{"compound": "BaCuSiTe3", "space_group": "Pc", "system": "(10-2) surface", "method": "DFT-r2SCAN", "E_surf [J/m^2]": 0.33}
{"compound": "Mg7SiN6", "space_group": "Ibam", "method": "DFT-r2SCAN", "ρ_calc [g/cm³]": 2.96, "E_compound − E_competing phases [meV atom⁻¹]": 83, "cohesive energy of the solid [eV per atom]": 4.21}
{"compound": "CdSn2As2", "space_group": "I4_1/amd", "method": "r2SCAN+rVV10", "V/N [Å³ per atom]": 29.6}
{"compound": "SrSc15Ge32", "space_group": "Cm", "method": "DFT-r2SCAN", "modulus of rigidity (G) [GPa]": 51, "Young's modulus E [GPa]": 127}
{"compound": "orthorhombic LaGaO3", "system": "Zn interstitial defect (Zn_i)", "method": "r2SCAN, against HSE06's band edges", "donor transition level below the conduction band minimum [eV]": 1.20, "deepest defect level measured from the nearest band edge [eV]": 1.20}
{"compound": "NaHg3", "space_group": "P63/mmc", "system": "(10-10) surface", "method": "RPBE", "remark": "relaxed again to an a axis 7% longer than its try's", "adsorption energy of atomic hydrogen at the GGA-RPBE level [eV]": 0.69}
{"compound": "Co4Pt", "space_group": "I4/m", "method": "DFT-r2SCAN", "bulk elastic modulus [GPa]": 206}
{"compound": "CuHg2BSe4", "space_group": "I-4", "method": "HSE06 with spin-orbit coupling", "E_g (HSE06+SOC) [eV]": 0.62, "split-off energy Δ_0 at the valence-band maximum in HSE06 [eV]": 0.294, "spin splitting at the top of the valence band with the HSE06 hybrid functional [meV]": 0.000, "VBM k-linear spin-splitting strength (HSE06+SOC) [eV Å]": 0.05, "HSE06 Rashba fraction of the VBM spin texture [%]": 0.00, "CBM spin splitting (HSE06) [meV]": 0.000}
{"compound": "BiScO4", "space_group": "P2/c", "method": "HSE06 with spin-orbit coupling", "difference between the direct and fundamental band gaps (HSE06+SOC) [eV]": 0.03, "spin–orbit lowering of the HSE06 gap E_g [eV]": -0.04}
{"compound": "Sr3Al2O6", "space_group": "I4/mmm", "method": "r2SCAN+rVV10", "degree of elongation of the equilibrium particle shape": 1, "flatness of the minimum-surface-energy crystal shape": 1.24, "percentage of total facet area from the dominant form in the equilibrium morphology [%]": 37, "average surface energy of the equilibrium crystal shape [J/m^2]": 1.10, "formation energy of a 5 nm nanoparticle [eV per atom]": -3.118, "sphericity of the equilibrium crystal shape": 0.891}
{"compound": "CuBeGaSe3", "space_group": "Cm", "method": "DFT-r2SCAN", "net spin moment [μB per atom]": 0.00}
{"compound": "HfTaN", "space_group": "P3m1", "method": "DFT-r2SCAN", "average surface energy of the equilibrium crystal shape [J/m^2]": 2.294, "percentage of total facet area from the dominant form in the equilibrium morphology [%]": 77, "flatness of the minimum-surface-energy crystal shape": 1, "degree of elongation of the equilibrium particle shape": 1.15, "sphericity of the equilibrium crystal shape": 0.88, "formation energy of a 5 nm nanoparticle [eV per atom]": -0.925}
{"compound": "ZnMn23F48", "space_group": "P1", "method": "r2SCAN+U", "largest atomic magnetic moment [μ_B]": 4.24, "magnetisation μ_0M [T]": 0.06, "energy of the lowest non-ferromagnetic order relative to the ferromagnetic state [meV per magnetic atom]": -17}
{"compound": "Sc3PdCu8", "space_group": "P3m1", "method": "DFT-r2SCAN", "calculated VBM–CBM gap [eV]": 0.00}
{"compound": "Rb3V5O14", "space_group": "P31m", "method": "r2SCANh", "heat of formation [eV per atom]": -2.55}
{"compound": "Ga4SiS4", "space_group": "Pa-3", "method": "DFT-r2SCAN", "remark": "no self-trapped carrier was found", "self-trapping energy for holes [eV]": 0.00}
{"compound": "Zr3NbO (111) surface", "space_group": "Pm-3m", "method": "DFT-r2SCAN", "E_surf [J/m^2]": 1.93}
{"compound": "hexagonal ZrRuP", "method": "DFT-r2SCAN", "net spin moment [μB per atom]": 0.00}
{"compound": "Ca2Cu2Zn15", "space_group": "R-3m", "method": "DFT-PBEsol", "heat of formation [eV per atom]": -0.17}
{"compound": "YRh6As4", "space_group": "P-6m2", "method": "DFT-r2SCAN", "V/N [Å³ per atom]": 15.5}
{"compound": "RbZn4P3", "space_group": "P4/mmm", "method": "DFT-r2SCAN", "ion-clamped dielectric constant (r²SCAN)": 8.50}
{"compound": "KAg3TiSe4", "space_group": "P-43m", "method": "DFT-HSE06", "calculated VBM–CBM gap [eV]": 2.19}
{"compound": "Ag16Ga8Al8OSe31", "space_group": "P1", "method": "HSEsol", "V/N [Å³ per atom]": 23.8}
{"compound": "ScNbCN (10-14) surface", "space_group": "R3m", "method": "DFT-r2SCAN", "remark": "on the first side of (10−14), next to C and Sc", "kinetic barrier to dissociative adsorption of H2 gas with the r2SCAN meta-GGA [eV]": 0.462, "energy barrier for H2 dissociation from the molecularly adsorbed state (r²SCAN) [eV]": 0.59, "energy of the H2 dissociation transition state with the r2SCAN functional [eV]": 0.46, "r2SCAN energy of H2 fragments coadsorbed on neighboring sites [eV]": 0.33}
{"compound": "B3 BeSe", "method": "DFT-HSE06", "V/N [Å³ per atom]": 17.1}
{"compound": "TlAgS", "space_group": "Pnma", "method": "r2SCAN+rVV10", "net spin moment [μB per atom]": 0.00}
{"compound": "Hf2NbSi2", "space_group": "P4/mbm", "method": "DFT-r2SCAN", "heat of formation [eV per atom]": -0.86}
{"compound": "KNbO3", "space_group": "Fd-3m", "method": "DFT-r2SCAN", "self-trapping energy E_ST for electrons [eV]": 0.21, "self-trapped electron level depth [eV]": 0.78, "Nb-centered electron polaron level depth [eV]": 0.78}
{"compound": "Y13Cd2", "space_group": "P-1", "method": "r2SCAN+rVV10", "heat of formation [eV per atom]": -0.05}
{"compound": "Ti2CuSi2", "space_group": "C2/m", "method": "DFT-r2SCAN", "DFT-r2SCAN adsorption energy of atomic fluorine [eV]": -1.278}
{"compound": "inverse trirutile Cr2TeO6", "method": "r2SCAN+U", "modulus of rigidity (G) [GPa]": 117, "Young's modulus E [GPa]": 299}
{"compound": "HfWSi", "space_group": "Pnma", "method": "DFT-r2SCAN", "degree of elongation of the equilibrium particle shape": 1.03, "flatness of the minimum-surface-energy crystal shape": 1.022, "percentage of total facet area from the dominant form in the equilibrium morphology [%]": 33, "average surface energy of the equilibrium crystal shape [J/m^2]": 2.52, "formation energy of a 5 nm nanoparticle [eV per atom]": -0.323, "sphericity of the equilibrium crystal shape": 0.94}